First-principles data

## clean Co(0001) surface, surface Co atom (bonded to H and 9 Co; level with the adsorbate-free surface's top heavy atom; one of 4 alike) beside the adsorbed product of the step SiH3* → SiH2* + H* (earlier: SiH4 dissociates at its bond to H), θ = 1.19 nm⁻²
RPBE ΔSCF on r2SCAN+rVV10 geometries results
remark: its lab check passed, but had no case like this; its calibration, in a metal, may not carry over; the product may have lower forms; about the mean of a spin-split line
Co 2p3/2 binding energy (referenced to the Fermi level, calibrated to one measured line): 778.16 eV